Calculated properties

SiO2(101) (α-cristobalite, 4.9 single silanols/nm²), band of the antisymmetric C-H stretch of CH3 bonded to Si (6 modes per cell) at the reacting site before the step O-SiMe3* + Al2Me6 → O-Al2Me5* + SiMe4 (earlier: SiMe3(NMe2) binds at O-H and loses NMe2 as HNMe2), A_cell = 1.6 nm² by r²SCAN+rVV10 (remark: such values missed their lab check in r2SCAN+rVV10) -> harmonic wavenumber of the band's lowest mode 3089 cm-1, harmonic wavenumber of the band's highest mode 3098 cm-1, harmonic wavenumber (as seen by a field normal to the surface) 3097 cm-1, harmonic wavenumber (as seen by a field parallel to the surface) 3091 cm-1